Calculated properties

Mg6Ga2N in Fm-3m by DFT-PBEsol -> bulk resistivity at room temperature 16.4 μΩ cm
TiNbCu4Al2 in Pmm2, no. 25 by DFT-r2SCAN -> bulk resistivity at room temperature 43.0 μΩ cm
YNi3ZnAl in P2/m, on the lattice of CaNi3ZnAl by DFT-PBEsol -> bulk resistivity at room temperature 15.0 μΩ cm
ZrTaWMo in Pm, no. 6 by DFT-PBEsol -> bulk resistivity at room temperature 18.2 μΩ cm